Simulation summary

ωB97M-V//ωB97X-D3(BJ) gives gaseous W(C2Me2)(CO)5 (name: (2-butyne)pentacarbonyltungsten) a C 2p share of the extra electron's orbital in the fragmented anion of 50 %, a O 2p share of the extra electron's orbital in the fragmented anion of 21 %, a W 5d share of the extra electron's orbital in the fragmented anion of 17 %, a share of the extra electron's orbital in the fragmented anion that lies outside the free atoms' occupied shells of 7 % and a root-mean-square radius of the extra electron's orbital in the fragmented anion of 2.3 Å.